First-principles data

DFT-PBE predicts that rhombohedral SnPbSTe (11-20) (space group R3m, #160) (6.6 Å thick film) has an ionization energy of 4.4 eV.
DFT-HSE06 predicts that a (110) surface slab of thorium silicate (ThSiO4) (≈13-Å-thick layer) has an ionization energy of 8.1 eV.
DFT (LDA) gives a (11-20)-oriented surface of rhombohedral silver cobalt oxide (AgCoO2) (space group R-3m, #166) (5.7 Å thick film) an ionization energy of 4.8 eV.
PBE+D3(BJ) gives a two-dimensional crystal of monoclinic ordered Bi2S0.5Se2.5 (space group Pm, #6) (2 layers thick) (remark: doubtful) an ionization energy of 5.5 eV.
HSEsol predicts that a two-dimensional crystal of monoclinic gold thallium iodide (AuTlI4) (space group P21/c, #14) (2 layers thick) has an ionization energy of 6.5 eV.
DFT-PBEsol gives a (0001)-oriented surface of low quartz (silica) (7.3 Å thick film) an ionization energy of 8.5 eV. As measured, SiO2 (amorphous) has an ionisation energy of 9.4 eV.
r2SCAN+D3(BJ)-ATM gives a two-dimensional crystal of orthorhombic ordered W0.5Mo0.5Se2 (space group Pmmn, #59) (layer count 1) an ionization energy of 5.4 eV.
optB86b-vdW predicts that tetragonal SnSi2Ge3 (100) (space group I-4m2, #119) (8.1-Å-thick slab passivated with hydrogen) has an ionization energy of 4.5 eV.
HSE06@PBE predicts that monoclinic ordered In0.75Ga0.25P (010) (space group Cm, #8) (4.1 Å thick film) has an ionization energy of 6.1 eV.
DFT-PBEsol gives wurtzite cadmium telluride (10-10) (7.9 Å thick film) an ionization energy of 5.3 eV. When CdTe (F-43m) is measured, the ionisation energy is 5.8 eV.
DFT (LDA) gives rhombohedral B2NP (11-20) (space group R3m, #160) (7.2 Å thick film) an ionization energy of 5.2 eV.
HSE06@PBE gives a two-dimensional crystal of rhombohedral ordered InTe0.5Se0.5 (space group R3m, #160) (2 layers thick) (remark: doubtful) an ionization energy of 5.4 eV.
DFT-PBEsol predicts that cubic mercury telluride (110) (space group F-43m, #216) (13.8 Å thick film) has an ionization energy of 4.8 eV. Experimentally, HgTe (F-43m) has an ionisation energy of 5.5 eV (photoelectric threshold).
DFT-PBEsol gives orthorhombic ordered Sn0.25Si0.75 (100) (space group Pmma, #51) (5.9-Å-thick slab passivated with hydrogen) an ionization energy of 4.8 eV.
DFT (LDA) predicts that monoclinic SnGe2SeTe2 (010) (space group Cm, #8) (4.2 Å thick film) has an ionization energy of 4.6 eV.
DFT-PBE gives a (010) film of AlBN2 (about 10 Å thick (on the ordered crystal's own axes), with Ga for the outermost Al) an ionization energy of 5.1 eV.